Simulation summary

Calculations on CH₂C(O)CHCC/Ru(10-11) with rev-vdW-DF2 yield a closest C(ads)–Ru(surf) contact of 1.99 Å, a closest O(ads)–Ru(surf) contact of 2.05 Å, a longest carbon-carbon bond length in the adsorbate of 1.46 Å, a maximum C–H bond distance in the adsorbate of 1.10 Å and an intra-adsorbate C–O bond length of 1.33 Å.